Simulation summary

## hexagonal La2O3 in P-3m1, Cu on La's site, net spin 1 μB at charge +1 and 0 μB at charge 0
HISS results
remark: it has rearranged away from the named sites; the same atoms are lower as another defect; the host also self-traps holes; from an extrapolated curve; such barriers missed their lab check, and real ones can be far lower
classical barrier for hole capture at charge state 0 (configuration-coordinate diagram): 0.00 eV

## silicon (Si), chlorine–bismuth defect pair (Clᵢ–Bi_Si), net spin moment: 0 μB for charge +2, 1 μB for charge +1
HISS results
remark: one charge is never the lowest (negative U); the pair isn't bound at some charges; from an extrapolated curve; such barriers missed their lab check, and real ones can be far lower
classical barrier for hole capture at charge state +1 (configuration-coordinate diagram): 0.19 eV

## germanium (Ge), phosphorus–carbon defect pair (P_Ge–C_Ge), net spin moment: 0 μB for charge +1, 1 μB for charge 0
HSE06 results
remark: a lower electronic state was found; the pair isn't bound at some charges; the carrier changes its orbital on the way; one vibration describes it poorly; from an extrapolated curve; such barriers missed their lab check, and real ones can be far lower
classical electron-capture energy barrier from the crossing of the configuration-coordinate curves, initial charge +1: 0.07 eV
Marcus barrier for electron capture in charge state +1: 0.05 eV
Eb (Marcus), hole capture, q = 0: 0.02 eV

## 4H-silicon carbide, magnesium–carbon defect pair (Mg_Si–C_Si), Si(k) and Si(k) sites, total magnetization 1 μ_B (q = -1) and 0 μ_B (q = -2)
HSE06 results
remark: from an extrapolated curve; such barriers missed their lab check, and real ones can be far lower
classical barrier for hole capture at charge state -2 (configuration-coordinate diagram): 0.98 eV